Calculated properties

Compound, Space group, System, Theory, Remark, Highest optical phonon frequency at Γ [cm⁻¹]
orthorhombic Ti5Pd, Cmmm, "+3% uniaxial strain along [100], other dimensions held", r2SCAN meta-GGA, without LO-TO splitting, 254